Simulation summary

Within HSE06 with spin-orbit coupling, ThCu2Sb2 (space group P-3m1, #164) is found to have a band gap by HSE06 with spin-orbit coupling of 0.00 eV, an inversion energy by HSE06 (negative if inverted) of -0.16 eV and a topological band gap by HSE06 of 0.00 eV.